Simulation summary

Q: What does PBEsol give for C2Hf3N5Nb4 [P1]?
A: The electronic DOS in a window of about ±0.4 eV centered on the Fermi energy is 0.335 states/eV per atom.

Q: What does PBEsol give for a neutral Hf vacancy (site 1 of 3) in Hf5ZrRu6 [Cmmm] (36-atom cell)?
A: The electronic DOS in a window of about ±0.4 eV centered on the Fermi energy is 0.308 states/eV per atom.

Q: What does HSE06 give for a neutral Sn vacancy (site 1 of 4) in Mg-La-Sn compound MgLa2Sn9 [P4/mmm] (simulation box of 24 atoms) (remark: doubtful)?
A: The electronic DOS in a window of about ±0.4 eV centered on the Fermi energy is 0.484 states/eV per atom.

Task: estimate the r²SCAN-L result for Ti5Se4 [I4/m].
Answer: electronic DOS in a window of about ±0.4 eV centered on the Fermi energy 0.796 states/eV per atom

Task: estimate the r2SCAN result for the Ba-Sr-Ca compound BaSr4Ca4 [I4/mmm].
Answer: electronic DOS in a window of about ±0.4 eV centered on the Fermi energy 1.202 states/eV per atom

Task: estimate the HSE06 result for Ni substituting for Ag in Hf2AgCu [P4mm] (1 in 8).
Answer: electronic DOS in a window of about ±0.4 eV centered on the Fermi energy 0.429 states/eV per atom

Task: estimate the PBEsol result for neutral Ag on the Ir site (14-fold site) in Sc-Ir-Ag compound Sc4Ir3Ag [R-3m] (simulation box of 32 atoms).
Answer: electronic DOS in a window of about ±0.4 eV centered on the Fermi energy 0.493 states/eV per atom

Task: estimate the r2SCAN result for zirconium titanium niobium nitride (ZrTi5NbN7) [Cm].
Answer: electronic DOS in a window of about ±0.4 eV centered on the Fermi energy 0.417 states/eV per atom

Q: What does LAK give for Rh at the Si position in iron silicide (Fe5Si3) [P6_3/mcm] (16.7% Rh doping)?
A: The electronic DOS in a window of about ±0.4 eV centered on the Fermi energy is 0.553 states/eV per atom, the spin polarisation near the Fermi level is -51.65 %, the total spin magnetic moment of the cell is 25.35 Bohr magnetons and the maximum local spin moment is 3.011 Bohr magnetons.

Q: What does r2SCAN give for neutral Ca on the Rh site (site 4 of 4) in Ca-Rh-In compound Ca3Rh8In [Cm] (simulation box of 36 atoms)?
A: The electronic DOS in a window of about ±0.4 eV centered on the Fermi energy is 0.844 states/eV per atom.

Q: What does HSE06 give for neutral Se on the Cu site in a sheet of Cu2Sb2Se5 (simulation box of 36 atoms)?
A: The electronic DOS in a window of about ±0.4 eV centered on the Fermi energy is 0.385 states/eV per atom.

Q: What does WC give for a neutral Zn-on-Mo antisite in MoPd6Zn [P4/mmm] (32-atom cell)?
A: The electronic DOS in a window of about ±0.4 eV centered on the Fermi energy is 0.691 states/eV per atom.

Task: estimate the r²SCAN+SOC result for Ir7Zn [Fm-3m] (remark: doubtful).
Answer: electronic DOS in a window of about ±0.4 eV centered on the Fermi energy 0.804 states/eV per atom

Q: What does HSE06 give for Mg at the Ge position in niobium germanide (NbGe2) [P3_212] (sublattice concentration 1/18)?
A: The electronic DOS in a window of about ±0.4 eV centered on the Fermi energy is 0.269 states/eV per atom.

Q: What does PBEsol give for Ge at the Si position in plutonium silicide (PuSi) [Pnma] (12.5% Ge doping)?
A: The electronic DOS in a window of about ±0.4 eV centered on the Fermi energy is 2.738 states/eV per atom, the spin polarisation near the Fermi level is 82.25 %, the total spin magnetic moment of the cell is 46.18 Bohr magnetons and the maximum local spin moment is 4.962 Bohr magnetons.

Task: estimate the PBEsol result for a neutral O interstitial in Sc3Ir2Sn [P4/mmm] (24-atom cell).
Answer: electronic DOS in a window of about ±0.4 eV centered on the Fermi energy 0.419 states/eV per atom

Task: estimate the SCAN+rVV10 result for Na at the Ti position in zirconium titanium selenide (ZrTiSe4) [P2/m] (25% Na doping).
Answer: electronic DOS in a window of about ±0.4 eV centered on the Fermi energy 0.410 states/eV per atom

Task: estimate the vdW-DF3-opt2 result for a neutral Pt-on-Cu antisite in Mg4PtCu [I422] (48-atom cell).
Answer: electronic DOS in a window of about ±0.4 eV centered on the Fermi energy 0.386 states/eV per atom

Q: What does HSE06 give for Bi substituting for S in Cu3AsS4 [I-42m] (1 in 16)?
A: The electronic DOS in a window of about ±0.4 eV centered on the Fermi energy is 0.147 states/eV per atom.

Task: estimate the r²SCAN+SOC result for the Ti-Pd-Au compound Ti6PdAu [Pm-3].
Answer: electronic DOS in a window of about ±0.4 eV centered on the Fermi energy 1.136 states/eV per atom

Task: estimate the HSEsol result for CN3Ti4 [P2/c].
Answer: electronic DOS in a window of about ±0.4 eV centered on the Fermi energy 0.265 states/eV per atom

Q: What does HSEsol give for Ba substituting for La in LaScGa2 [P4/mmm] (1 in 8)?
A: The electronic DOS in a window of about ±0.4 eV centered on the Fermi energy is 0.477 states/eV per atom.

Task: estimate the r²SCAN+SOC result for a neutral B interstitial in titanium platinum silicide (Ti2PtSi2) [P4/mbm] (simulation box of 30 atoms).
Answer: electronic DOS in a window of about ±0.4 eV centered on the Fermi energy 0.496 states/eV per atom

Task: estimate the HSE06+D3(BJ) result for Ca substituting for Ta in 2H-TaSe2 [P63/mmc] (1 in 8).
Answer: electronic DOS in a window of about ±0.4 eV centered on the Fermi energy 0.433 states/eV per atom

Q: What does PBEsol give for the Mg-Zn-Ga compound Mg6ZnGa [Amm2]?
A: The electronic DOS in a window of about ±0.4 eV centered on the Fermi energy is 0.385 states/eV per atom.

Task: estimate the TM result for a neutral W vacancy in titanium vanadium tungsten silicide (TiVWSi6) [P2] (simulation box of 36 atoms).
Answer: electronic DOS in a window of about ±0.4 eV centered on the Fermi energy 0.354 states/eV per atom

Q: What does WC give for CMo4N7Zr4 [Pm]?
A: The electronic DOS in a window of about ±0.4 eV centered on the Fermi energy is 0.417 states/eV per atom.

Task: estimate the LDA result for NbSeTe [Cm].
Answer: electronic DOS in a window of about ±0.4 eV centered on the Fermi energy 0.759 states/eV per atom and mixing enthalpy with respect to R3m NbSe2 and R3m NbTe2 7.400 meV atom⁻¹

Task: estimate the r²SCAN+rVV10 result for a neutral Co vacancy in iron cobalt silicide (Fe6CoSi) [P4/mmm] (simulation box of 32 atoms).
Answer: electronic DOS in a window of about ±0.4 eV centered on the Fermi energy 0.536 states/eV per atom, spin polarisation near the Fermi level -35.26 %, total spin magnetic moment of the cell 66.28 Bohr magnetons and maximum local spin moment 2.767 Bohr magnetons

Q: What does r²SCAN+rVV10 give for SSe7Ta2W2 [Pm]?
A: The electronic DOS in a window of about ±0.4 eV centered on the Fermi energy is 0.440 states/eV per atom.

Q: What does HSE06 give for Sn at the Al position (2-fold site) in Ba-Mn-Al compound BaMn2Al9 [P6/mmm] (11.1% Sn doping)?
A: The electronic DOS in a window of about ±0.4 eV centered on the Fermi energy is 0.317 states/eV per atom, the spin polarisation near the Fermi level is -17.42 %, the total spin magnetic moment of the cell is 4.206 Bohr magnetons and the maximum local spin moment is 2.868 Bohr magnetons.

Q: What does r²SCAN+rVV10+SOC give for Pb at the Ag position in Ca-Y-Ag-Cu compound CaYAgCu [F-43m] (sublattice concentration 1/8)?
A: The electronic DOS in a window of about ±0.4 eV centered on the Fermi energy is 0.630 states/eV per atom.